Computed values

Crystal & Space group & System & Theory & Result \\
\hline
Ga2GeO5 & Pnnm & - & r²SCAN & Vzz(Ge) 4.48 ×10²¹ V/m²; Ge quadrupolar asymmetry parameter ηQ 0.65; absolute value of the nuclear quadrupole coupling constant of germanium 21.2 MHz; highest NQR transition frequency for Ge 3.41 MHz \\
AgC3O5N5 & P2_1/c, No. 14 & - & r2SCAN shifted to the HSE06 gap & nb(589 nm) 1.91; refractive index n at 589 nm for polarisation normal to (100) 1.97; RI at 589 nm (along c) 2.22 \\
In2Sn & R-3m, No. 166 & - & r²SCAN & enthalpy of formation 0.03 eV per atom \\
NiSb3 & Im-3 & - & r²SCAN & single-crystal elastic constant C11 151 GPa; single-crystal elastic constant C12 44.1 GPa; single-crystal elastic constant C44 31.0 GPa \\
LaYB12 & Fm-3m & - & r²SCAN & imaginary part of the dielectric constant due to interband transitions at 0.5 eV 1.8; imaginary part of the dielectric constant due to interband transitions at 0.75 eV 0.65; imaginary part of the dielectric constant due to interband transitions at 1 eV 0.41; imaginary part of the dielectric constant due to interband transitions at 1.25 eV 0.28; imaginary part of the dielectric constant due to interband transitions at 1.5 eV 0.23; imaginary part of the dielectric constant due to interband transitions at 2 eV 0.88 \\
Ba3SrIr2O9 & P-3m1, No. 164 & - & r²SCAN & density of states at the Fermi level with spin-orbit coupling 0.20 per eV per atom \\
Sr3Pt7Ga2 & R-3m, No. 166 & - & r²SCAN & mean Bader atomic volume of strontium 17.3 Å^3; mean Bader atomic volume of platinum 22.1 Å^3; mean Bader atomic volume of gallium 12.1 Å^3 \\
Zn4CrSe5 & Cm, No. 8 & - & r²SCAN & plasma frequency 1.13 eV; square root of the mean-square Fermi velocity 2.03 ×10⁵ m/s; λ × ρ0 85.7 ×10⁻¹⁶ Ω m²; lowest Drude plasma frequency 0.62 eV; maximum plasma frequency 1.66 eV; ρ × λ (best axis) 43.6 ×10⁻¹⁶ Ω m² \\
Ca6SnGe2 & Immm, No. 71 & - & r²SCAN & number of electrons per f.u. not assigned to any atom 0.76 \\
HgMnO3 & P-1 & - & r2SCAN+U & size of the spin moment per manganese atom with spin-orbit interaction included 2.61 Bohr magnetons \\
C13H15NO3 & Cc & - & r2SCAN+rVV10 & N 2p electron count per atom (filled states) 3.3; normalized first moment of the occupied N 2p projected density of states about the VBM -5.85 eV \\
RhPdZnIn & F-43m & - & r²SCAN & 450 nm reflectance 41 %; 550 nm reflectance 52 %; 633 nm reflectance 56 %; 650 nm reflectance 55 % \\
MgCdSe2 & P3m1 & - & r2SCAN+rVV10 shifted to the HSE06 gap & RI (long-wavelength limit) 2.26; electronic part of the relative permittivity (εel) 5.12; refractive index at 589 nm 2.43; Δn (long-wavelength limit) 0.013; birefringence (λ = 589 nm) 0.009; energy at which direct absorption first reaches 1 per micrometre 2.40 eV \\
Fe14CoIr & Cmmm, No. 65 & - & r²SCAN & density of states at the Fermi level with spin-orbit coupling 0.59 per eV per atom; cohesive energy including spin-orbit coupling 4.79 eV per atom \\
Hg2SnSiP4 & I-4, No. 82 & - & r²SCAN & modulus of elasticity in shear 37.3 GPa; Young's modulus 95.7 GPa; Poisson's coefficient ν 0.28; ρ 6.00 g cm⁻³; B 74.0 GPa; universal anisotropy index A^U 0.67 \\
Zr2Rh3Cu & P-3m1, No. 164 & - & r²SCAN & enthalpy of formation -0.74 eV per atom \\
Rb3ZrS3 & C2/m, No. 12 & - & r2SCAN + SOC & r2SCAN band gap with spin-orbit coupling 0.57 eV \\
Hf2CuAs3 & P-4m2, No. 115 & - & r²SCAN & Hf 5d electron count per atom (filled states) 3.0; Cu 3d electron count per atom (filled states) 9.7; occupied Cu 3d band centre relative to EF -3.17 eV; As 4s electron count per atom (filled states) 1.6; occupied As 4s band centre relative to EF -11.10 eV; As 4p electron count per atom (filled states) 3.7 \\
NbCo3In2 & P4/mmm & - & r²SCAN & Nb 4d contribution to N(EF) in states per eV per Nb atom 0.55; Co 3d contribution to N(EF) in states per eV per Co atom 0.56; In 5s contribution to N(EF) in states per eV per In atom 0.020; In 5p contribution to N(EF) in states per eV per In atom 0.14 \\
La2Ni4As3P & P-4m2 & - & r²SCAN & bulk elastic modulus 126 GPa \\
Tl6O2Se & P31m & - & r2SCAN+rVV10 & conduction-band effective mass parallel to the ab plane 0.31 m_e; me* along c 0.54 m_e \\
Sc2MgCBi & P4/mmm & - & r²SCAN & modulus of elasticity in shear 69.7 GPa; Young's modulus 167 GPa; Poisson's coefficient ν 0.20; ρ 5.99 g cm⁻³; B 92.6 GPa; universal anisotropy index A^U 0.03 \\
BiCo3O8 & P2_1, No. 4 & - & r2SCAN+U & closest Co–O contact distance 1.81 angstrom; closest Bi–O contact distance 2.14 angstrom \\
RbSbO(OH)4 & P-1, No. 2 & Mössbauer hyperfine parameters of 121Sb & r²SCAN & Sb isomer shift δ (vs. InSb) 8.15 mm/s; e²qQ for Sb -2.35 mm/s; Vzz(Sb) 5.36 ×10²¹ V/m²; Sb quadrupolar asymmetry parameter ηQ 0.84 \\